RPBE//rev-vdW-DF2 predicts that CH3CH(CH2)CH3 adsorbed on Al-terminated θ-CuAl2(001) precovered with 2.7 (Cp) per nm² (1.83 nm² cell) (remark: the same calculation in rev-vdW-DF2 missed its lab check on clean surfaces; the layer rearranges into a higher form than its reference, and a lower one may exist) has a formation energy w.r.t. CH4(g) + H2(g) of 4.35 eV.